Calculated properties

r2SCAN+rVV10 predicts that a short-circuited Mo(110)/Hf$_{0.5}$Zr$_{0.5}$O$_{2}$(001)/Mo(110) capacitor with a polar Pca2_1 film (8 cation planes thick, ordered alloy, bcc Mo strained to fit the film, abrupt single-domain model, polarization counted from cubic fluorite, with 1/2 O added for each outermost cation at its top interface, at the bottom electrode) (remark: this method missed its lab check; includes any change in the interface's bonding) has an n-type Schottky barrier for P away from the electrode relative to P toward it of 0.08 eV and an effective charge-screening length l$_{eff}$ of 0.006 Å.
PBEsol with a finer k-mesh on r2SCAN+rVV10 geometries gives a short-circuited W(110)/wurtzite Al$_{0.67}$Sc$_{0.33}$N(0001)/W(110) capacitor (8 cation planes thick, ordered alloy with zigzag chains of the rarer cation, bcc W strained to fit the film, abrupt single-domain model, with 2/3 N added for each outermost cation at its top interface, at the top electrode) (remark: the same calculation in r2SCAN+rVV10 missed its lab check; an electrode reconstructed; includes any change in the interface's bonding) an n-type Schottky barrier for P away from the electrode relative to P toward it of -0.13 eV.
RPBE on r2SCAN+rVV10 geometries gives a capacitor at V = 0 (film: wurtzite AlN (0001), both electrodes: TiN (111) with Ti termination) (8 cation planes thick, rock-salt TiN strained to fit the film, abrupt single-domain model, with 2/3 N added for each outermost cation at its top interface, at the top electrode) (remark: the same calculation in r2SCAN+rVV10 missed its lab check; an electrode reconstructed; includes any change in the interface's bonding) an n-type Schottky barrier for P away from the electrode relative to P toward it of 0.12 eV.
LDA on r2SCAN+rVV10 geometries gives a shorted capacitor of polar (Pca21) Hf0.5Zr0.5O2 (001) between ZrN(001) electrodes (8 cation planes thick, ordered alloy, rock-salt ZrN strained to fit the film, abrupt single-domain model, polarization counted from cubic fluorite) (remark: the same calculation in r2SCAN+rVV10 missed its lab check; includes any change in the interface's bonding) an n-type Schottky barrier for P away from the electrode relative to P toward it of 0.03 eV.
PBEsol on r2SCAN+rVV10 geometries predicts that a shorted capacitor of wurtzite Al0.75Y0.25N (0001) between Hf(0001) electrodes (8 cation planes thick, ordered alloy with zigzag chains of the rarer cation, hcp Hf strained to fit the film, single domain) (remark: the same calculation in r2SCAN+rVV10 missed its lab check; the electrode is strained by up to 5.0%; an interface reacted; a band edge may be pinned at the Fermi level; includes any change in the interface's bonding) has an n-type Schottky barrier for P away from the electrode relative to P toward it of -0.54 eV.
TASK on r2SCAN+rVV10 geometries gives a short-circuited W(110)/ZrO$_{2}$(001)/W(110) capacitor with a polar Pca2_1 film (8 cation planes thick, bcc W strained to fit the film, abrupt single-domain model, polarization counted from cubic fluorite, with 1/2 O removed for each outermost cation at its top interface, at the top electrode) (remark: the same calculation in r2SCAN+rVV10 missed its lab check; includes any change in the interface's bonding) an n-type Schottky barrier for P away from the electrode relative to P toward it of 0.05 eV.
PBEsol with a finer k-mesh on r2SCAN+rVV10 geometries predicts that a shorted capacitor of wurtzite Al0.86B0.14N (0001) between WSi2(110) electrodes (8 cation planes thick, ordered alloy with zigzag chains of the rarer cation, tetragonal WSi2 strained to fit the film, single domain) (remark: the same calculation in r2SCAN+rVV10 missed its lab check; an interface reacted; includes any change in the interface's bonding) has an n-type Schottky barrier for P away from the electrode relative to P toward it of 0.48 eV.
PBEsol on r2SCAN+rVV10 geometries predicts that a short-circuited Ta(110)/wurtzite Zn$_{0.67}$Mg$_{0.33}$O(0001)/Ta(110) capacitor (8 cation layers, ordered zigzag-chain alloy, bcc Ta electrodes lattice-matched to the film, monodomain) (remark: the same calculation in r2SCAN+rVV10 missed its lab check; an interface reacted; carriers spilled into the film in r2SCAN+rVV10, so barriers and fields reflect a pinned band edge, not the interface; includes any change in the interface's bonding) has an n-type Schottky barrier for P away from the electrode relative to P toward it of -0.04 eV.
PBEsol with a finer k-mesh on r2SCAN+rVV10 geometries gives a short-circuited RuAl(110)/Hf$_{0.5}$Zr$_{0.5}$O$_{2}$(001)/RuAl(110) capacitor with a ferroelectric Pca2_1 film (8 cation planes thick, ordered alloy, CsCl-type RuAl strained to fit the film, abrupt single-domain model, polarization counted from cubic fluorite, with 1 O added for each outermost cation at its top interface, at the top electrode) (remark: the same calculation in r2SCAN+rVV10 missed its lab check; an electrode reconstructed; includes any change in the interface's bonding) an n-type Schottky barrier for P away from the electrode relative to P toward it of 0.12 eV.
TASK on r2SCAN+rVV10 geometries predicts that (001)-oriented polar orthorhombic Hf$_{0.5}$Zr$_{0.5}$O$_{2}$ (space group Pca2_1) between short-circuited titanium-terminated TiN(111) electrodes (8 cation planes thick, ordered alloy, rock-salt TiN strained to fit the film, abrupt single-domain model, polarization counted from cubic fluorite, with W in place of all the outermost cations and 1 O added for each outermost cation at its top interface, at the bottom electrode) (remark: the same calculation in r2SCAN+rVV10 missed its lab check; sensitive to spin; includes any change in the interface's bonding) has an n-type Schottky barrier for P away from the electrode relative to P toward it of 0.80 eV.
LDA on r2SCAN+rVV10 geometries predicts that a short-circuited Ru(0001)/Hf$_{0.5}$Zr$_{0.5}$O$_{2}$(111)/Ru(0001) capacitor with a polar Pca2_1 film (6 cation planes thick, ordered alloy, hcp Ru strained to fit the film, abrupt single-domain model, polarization counted from cubic fluorite, with Ta in place of the metal of the electrode's first plane at its top interface, at the top electrode) (remark: the same calculation in r2SCAN+rVV10 missed its lab check; an electrode reconstructed; includes any change in the interface's bonding) has an n-type Schottky barrier for P away from the electrode relative to P toward it of 0.03 eV.
RPBE on r2SCAN+rVV10 geometries predicts that the short-circuited Ir/PbZr$_{0.5}$Ti$_{0.5}$O$_{3}$/Ir heterostructure (tetragonal P4mm film, all layers (001)-oriented) (film of 17 cation planes with (Zr,Ti)O$_{2}$ termination, ordered alloy, fcc Ir strained to match the film, sharp interfaces with a single domain) (remark: the same calculation in r2SCAN+rVV10 missed its lab check; carriers spilled into the film in r2SCAN+rVV10, so barriers and fields reflect a pinned band edge, not the interface; includes any change in the interface's bonding) has an n-type Schottky barrier for P away from the electrode relative to P toward it of 1.13 eV.
PBEsol with a finer k-mesh on r2SCAN+rVV10 geometries predicts that the Ti(0001)/w-Al$_{0.86}$Sc$_{0.14}$N(0001)/Ti(0001) junction in short circuit (8 cation planes across the film, ordered cation sublattice with zigzag chains of the minority species, film's in-plane lattice imposed on hcp Ti, no domain walls) (remark: the same calculation in r2SCAN+rVV10 missed its lab check; an interface reacted; includes any change in the interface's bonding) has an n-type Schottky barrier for P away from the electrode relative to P toward it of -1.00 eV.
spin-polarized r2SCAN+rVV10 on geometries relaxed without spin gives the Zr(0001)/w-ZnO(0001)/Zr(0001) junction in short circuit (8-cation-plane film, A3 (hcp) Zr strained to the film's in-plane lattice, single domain) (remark: the same calculation in r2SCAN+rVV10 missed its lab check; an interface reacted; sensitive to the k-mesh; a band edge is near the Fermi level in r2SCAN+rVV10, so carriers may spill into the film; includes any change in the interface's bonding) an n-type Schottky barrier for P away from the electrode relative to P toward it of 0.10 eV.
spin-polarized r2SCAN+rVV10 on geometries relaxed without spin gives a capacitor at V = 0 (film: wurtzite Zn$_{0.67}$Mg$_{0.33}$O (0001), both electrodes: VN (111) with V termination) (t = 8 cation layers, cation-ordered alloy (minority species in zigzag chains), VN (B1) strained to lattice-match the film, monodomain state) (remark: the same calculation in r2SCAN+rVV10 missed its lab check; an electrode reconstructed; an interface reacted; carriers spilled into the film in r2SCAN+rVV10, so barriers and fields reflect a pinned band edge, not the interface; includes any change in the interface's bonding) an n-type Schottky barrier for P away from the electrode relative to P toward it of -1.76 eV.
PBEsol with a finer k-mesh on r2SCAN+rVV10 geometries predicts that a capacitor at V = 0 (film: wurtzite Zn$_{0.67}$Mg$_{0.33}$O (0001), both electrodes: HfN (111) with N termination) (8-cation-layer film, minority cations ordered in zigzag chains, NaCl-type HfN electrodes strained to the film's lattice, monodomain, sharp interfaces) (remark: the same calculation in r2SCAN+rVV10 missed its lab check; an electrode reconstructed; a band edge is near the Fermi level in r2SCAN+rVV10, so carriers may spill into the film; includes any change in the interface's bonding) has an n-type Schottky barrier for P away from the electrode relative to P toward it of 0.59 eV.
RPBE on r2SCAN+rVV10 geometries predicts that a short-circuited Mo(110)/HfO$_{2}$(001)/Mo(110) capacitor with a polar Pca2_1 film (8 cation planes thick, bcc Mo strained to fit the film, abrupt single-domain model, polarization counted from cubic fluorite, with 1/2 O added and 1/2 H added for each outermost cation at its top interface, at the top electrode) (remark: the same calculation in r2SCAN+rVV10 missed its lab check; includes any change in the interface's bonding) has an n-type Schottky barrier for P away from the electrode relative to P toward it of 0.18 eV.
PBEsol with a finer k-mesh on r2SCAN+rVV10 geometries gives a short-circuited Hf(0001)/Hf$_{0.5}$Zr$_{0.5}$O$_{2}$(001)/Hf(0001) capacitor with a polar Pca2_1 film (8 cation layers, ordered alloy, hcp Hf strained to match the film, abrupt interfaces, single domain, polarization referenced to cubic fluorite) (remark: the same calculation in r2SCAN+rVV10 missed its lab check; the electrode is strained by up to 5.1%; includes any change in the interface's bonding) an n-type Schottky barrier for P away from the electrode relative to P toward it of -0.56 eV.
r2SCAN+rVV10 predicts that a capacitor at V = 0 (film: wurtzite Ga$_{0.67}$Sc$_{0.33}$N (0001), both electrodes: ZrN (111) with N termination) (8-cation-layer film, minority cations ordered in zigzag chains, NaCl-type ZrN electrodes strained to the film's lattice, monodomain, sharp interfaces) (remark: this method missed its lab check; an electrode reconstructed; includes any change in the interface's bonding) has an n-type Schottky barrier for P away from the electrode relative to P toward it of 1.54 eV and an effective charge-screening length l$_{eff}$ of 0.066 Å.
LDA on r2SCAN+rVV10 geometries gives a short-circuited Mo(110)/ZrO$_{2}$(001)/Mo(110) capacitor with a polar Pca2_1 film (8 cation planes thick, bcc Mo strained to fit the film, abrupt single-domain model, polarization counted from cubic fluorite, with 1 O removed for each outermost cation at its top interface, at the bottom electrode) (remark: the same calculation in r2SCAN+rVV10 missed its lab check; a band edge may be pinned at the Fermi level; includes any change in the interface's bonding) an n-type Schottky barrier for P away from the electrode relative to P toward it of -0.09 eV.
RPBE on r2SCAN+rVV10 geometries predicts that a short-circuited TaC(110)/Hf$_{0.5}$Zr$_{0.5}$O$_{2}$(001)/TaC(110) capacitor with a ferroelectric Pca2_1 film (NaCl-type TaC strained onto a cation-ordered film of 8 cation planes, sharp-interface monodomain model, polarization relative to the cubic CaF₂-type structure) (remark: the same calculation in r2SCAN+rVV10 missed its lab check; includes any change in the interface's bonding) has an n-type Schottky barrier for P away from the electrode relative to P toward it of 1.12 eV.
spin-polarized r2SCAN+rVV10 on geometries relaxed without spin predicts that a short-circuited Pt(111)/wurtzite Al$_{0.67}$Sc$_{0.33}$N(0001)/Pt(111) capacitor (8 cation planes thick, ordered alloy with zigzag chains of the rarer cation, fcc Pt strained to fit the film, abrupt single-domain model, with Ti in place of the metal of the electrode's first plane at its top interface, at the top electrode) (remark: the same calculation in r2SCAN+rVV10 missed its lab check; an electrode reconstructed; includes any change in the interface's bonding) has an n-type Schottky barrier for P away from the electrode relative to P toward it of -0.32 eV.
TASK on r2SCAN+rVV10 geometries gives a polar orthorhombic Hf$_{0.5}$Zr$_{0.5}$O$_{2}$(111) thin film (space group Pca2_1) with platinum (111) top and bottom electrodes shorted together (6 cation planes thick, ordered alloy, fcc Pt strained to fit the film, abrupt single-domain model, polarization counted from cubic fluorite, with 1/2 O removed for each outermost cation at its top interface, at the top electrode) (remark: the same calculation in r2SCAN+rVV10 missed its lab check; an electrode reconstructed; includes any change in the interface's bonding) an n-type Schottky barrier for P away from the electrode relative to P toward it of -0.05 eV.
PBEsol on r2SCAN+rVV10 geometries predicts that (001)-oriented polar orthorhombic ZrO$_{2}$ (space group Pca2_1) between short-circuited zirconium-terminated ZrB$_{2}$(0001) electrodes (single-domain film of 8 cation layers, sharp interfaces, ZrB$_{2}$ (AlB$_{2}$ structure) strained to the film lattice, P relative to cubic fluorite) (remark: the same calculation in r2SCAN+rVV10 missed its lab check; includes any change in the interface's bonding) has an n-type Schottky barrier for P away from the electrode relative to P toward it of 0.41 eV.
PBEsol with a finer k-mesh on r2SCAN+rVV10 geometries predicts that (001)-oriented polar orthorhombic Hf$_{0.5}$Zr$_{0.5}$O$_{2}$ (space group Pca2_1) between short-circuited tantalum-terminated TaN(111) electrodes (8 cation planes thick, ordered alloy, rock-salt TaN strained to fit the film, abrupt single-domain model, polarization counted from cubic fluorite, with 1/2 O added for each outermost cation at its top interface, at the bottom electrode) (remark: the same calculation in r2SCAN+rVV10 missed its lab check; an electrode reconstructed; includes any change in the interface's bonding) has an n-type Schottky barrier for P away from the electrode relative to P toward it of -0.72 eV.
PBEsol with a finer k-mesh on r2SCAN+rVV10 geometries predicts that (001)-oriented polar orthorhombic ZrO$_{2}$ (space group Pca2_1) between short-circuited titanium-terminated TiN(111) electrodes (10-cation-layer film, NaCl-type TiN coherently strained to it, single domain, atomically abrupt interfaces, cubic fluorite as the polarization reference) (remark: the same calculation in r2SCAN+rVV10 missed its lab check; a band edge is near the Fermi level in r2SCAN+rVV10, so carriers may spill into the film; electrons in the film probably pin an interface's barrier; includes any change in the interface's bonding) has an n-type Schottky barrier for P away from the electrode relative to P toward it of 0.56 eV.
spin-polarized r2SCAN+rVV10 on geometries relaxed without spin predicts that a polar orthorhombic ZrO$_{2}$(111) thin film (space group Pca2_1) with chromium (111) top and bottom electrodes shorted together (6 cation monolayers, bcc chromium epitaxially strained to the film, atomically sharp interfaces, single domain, P measured from cubic fluorite) (remark: the same calculation in r2SCAN+rVV10 missed its lab check; the electrode is strained by up to 6.5%; an electrode reconstructed; sensitive to spin; includes any change in the interface's bonding) has an n-type Schottky barrier for P away from the electrode relative to P toward it of -0.51 eV.
RPBE on r2SCAN+rVV10 geometries predicts that a capacitor at V = 0 (film: wurtzite Al$_{0.67}$Sc$_{0.33}$N (0001), both electrodes: TiN (111) with Ti termination) (8 cation planes thick, ordered alloy with zigzag chains of the rarer cation, rock-salt TiN strained to fit the film, single domain, with Y in place of all the outermost cations at its top interface, at the bottom electrode) (remark: the same calculation in r2SCAN+rVV10 missed its lab check; the electrode is strained by up to 5.6%; an interface reacted; carriers spilled into the film in r2SCAN+rVV10, so barriers and fields reflect a pinned band edge, not the interface; includes any change in the interface's bonding) has an n-type Schottky barrier for P away from the electrode relative to P toward it of -1.10 eV.
PBEsol on r2SCAN+rVV10 geometries predicts that a wurtzite Zn$_{0.67}$Mg$_{0.33}$O(0001) capacitor with B-terminated TiB$_{2}$(0001) electrodes under short-circuit boundary conditions (8 cation monolayers, alloy ordered with zigzag chains of the minor cation, misfit taken up by straining the AlB$_{2}$-type TiB$_{2}$, atomically abrupt interfaces, no domain walls) (remark: the same calculation in r2SCAN+rVV10 missed its lab check; the electrode is strained by up to 7.3%; an electrode reconstructed; carriers spilled into the film in r2SCAN+rVV10, so barriers and fields reflect a pinned band edge, not the interface; includes any change in the interface's bonding) has an n-type Schottky barrier for P away from the electrode relative to P toward it of -2.07 eV.
r2SCAN+rVV10 gives a shorted capacitor of wurtzite Al0.67Sc0.33N (0001) between Mo(110) electrodes (8 cation planes thick, ordered alloy with zigzag chains of the rarer cation, bcc Mo strained to fit the film, abrupt single-domain model, with 1 N removed and 1 O added for each outermost cation at its top interface, at the bottom electrode) (remark: this method missed its lab check; includes any change in the interface's bonding) an n-type Schottky barrier for P away from the electrode relative to P toward it of -0.60 eV and an effective charge-screening length l$_{eff}$ of -0.024 Å.
LDA on r2SCAN+rVV10 geometries predicts that a short-circuited Hf(0001)/ZrO$_{2}$(001)/Hf(0001) capacitor with a polar Pca2_1 film (8-cation-layer monodomain film, sharp interfaces, hcp Hf electrodes strained to the film lattice, P referenced to cubic fluorite) (remark: the same calculation in r2SCAN+rVV10 missed its lab check; includes any change in the interface's bonding) has an n-type Schottky barrier for P away from the electrode relative to P toward it of 0.15 eV.
LDA on r2SCAN+rVV10 geometries gives a polar orthorhombic Hf$_{0.5}$Zr$_{0.5}$O$_{2}$(111) thin film (space group Pca2_1) with iridium (111) top and bottom electrodes shorted together (6 cation planes thick, ordered alloy, fcc Ir strained to fit the film, abrupt single-domain model, polarization counted from cubic fluorite, with 1 O added for each outermost cation at its top interface, at the top electrode) (remark: the same calculation in r2SCAN+rVV10 missed its lab check; includes any change in the interface's bonding) an n-type Schottky barrier for P away from the electrode relative to P toward it of 0.09 eV.